1. Ag1 Au6 Cu6 (I4/mmm), (107) surface plane: r²SCAN work function Φ 4.75 eV